First-principles data

single W adatom on Al(111) with Mg in a quarter of its top layer by DFT-PBEsol (remark: the same calculation in r2SCAN+rVV10 missed its lab check on metal adatoms; the adatom is metastable, as it's lower once it enters or rearranges the surface; functionals disagree on its spin; the added element's arrangement is assumed) → ΔE_ads from the free atom (negative = exothermic) -4.976 eV
clean GaN(10-10), recoil ejection of Ga from the surface, Ga held by 3 Ga-N bonds to the surface, 0.26 Å below the outermost atom, knocked at 25° to the outward normal with a random open azimuth, 10.73 eV recoil, single trajectory, 0.99 nm² slab cell, 0 K by r2SCAN molecular dynamics → ΔE_pot at 11.44 fs 1.39 eV, ΔE_pot at 22.7 fs 3.18 eV, ΔE_pot at 35.57 fs 4.80 eV, ΔE_pot at 49.97 fs 5.60 eV, ΔE_pot at 66.08 fs 6.65 eV, ΔE_pot at 85.73 fs 7.31 eV
amorphous ternary oxide containing indium and zinc in a mole ratio of 2 to 1, In atom (bonded to 5 O; to 6 O without the defect; 2.49 Å from the defect) at an O vacancy with one H 3.3 Å away (charge -1; as H on metal; the missing O was bonded to 3 In and 1 Zn; the metals nearest to the vacant site are In at 1.8 Å, In at 1.9 Å, In at 2.0 Å, In at 3.4 Å and In at 3.5 Å) by DFT-r2SCAN (remark: such values missed their lab check, which had only other elements; a learned potential made the glass; metals trap two of the electrons, and in HSE06 such forms are almost never as stable as charge +1) → ¹¹⁵In nuclear quadrupole coupling constant (C_Q) 184 MHz, η_Q 0.72
HfZrO4 (space group Pc), Y on Hf's site, polar orthorhombic phase, Hf and Zr in alternate (001) planes, charge +1, spin 1, about C1 symmetry, nucleus: Hf with 7 O at 2.01 to 2.20 Å, 2.2 Å from the atom with the most spin by DD-PBE0 on HSE06 geometries (remark: a lower, rearranged state exists; the defect's images may have set the spin's place) → net unpaired spin inside the atomic Voronoi polyhedron -0.022 electrons
SiCl2SiCl3 adsorbed on Ti5Si3(0001) exposing both Si and Ti atoms by optB88-vdW//rev-vdW-DF2 (remark: the same calculation in rev-vdW-DF2 missed its lab check; the program warned about an electronic state; some starts fell apart, so it may be short-lived) → formation energy E_f with respect to gaseous HCl, SiH4 and H2 -6.92 eV
bixbyite yttrium(III) oxide, iron on the yttrium site, 6-fold O-coordinated Y site, mean distance 2.28 Å, total magnetic moment 5 μB for q = 0 and 4 μB for q = -1 by DFT-r2SCAN (remark: the host also self-traps holes; such energies were too low in their lab check) → vertical luminescence energy for valence-band hole capture, initial defect charge -1 1.86 eV, E_abs for hole photoemission to the valence band from q = 0 (vertical) 4.00 eV
decomposition of NiCl* to Ni* and Cl* on the (111) surface of NiSi2, Si-terminated and precovered with 15.6 Ni per nm², supercell area of 1.15 nm² by harmonic transition-state theory on optB88-vdW//rev-vdW-DF2 (remark: the same calculation in rev-vdW-DF2 missed its lab check on clean surfaces' barriers; the saddle has no imaginary mode on a rigid slab) → log10 k_f(200 °C) in s⁻¹ 5.0, log10 k_f(300 °C) in s⁻¹ 6.3, log10 k_f(400 °C) in s⁻¹ 7.3, log₁₀(k_−1/s⁻¹), reverse step, per site with θ = 1 for each reacting adsorbate, T = 300 °C 11.9
InP(110) + 2.7 N/nm² (adsorbed on the bare surface), 1.47 nm² supercell by HSE06//r2SCAN+rVV10 (remark: a rebuilt layer, which a real surface needn't reach; r2SCAN+rVV10 missed its lab check on level shifts) → highest occupied energy level in the top half of the slab with respect to vacuum -5.31 eV, conduction band edge of the slab's upper half on the absolute (vacuum) scale -3.45 eV